Simulation summary

evGW@r2SCAN predicts that monoclinic Al3As4GaIn2P2 (#8) (1 GPa) has a computed direct band gap of 1.720 eV.

r²SCAN gives monoclinic strontium dialuminate (#15) (+2% strain along the [010] axis, no transverse cell relaxation) a mean nearest-neighbour distance of 1.820 Å, a shortest Al–X distance (X in the first shell) of 1.735 Å and a maximum first-shell bond length around aluminum of 1.814 Å.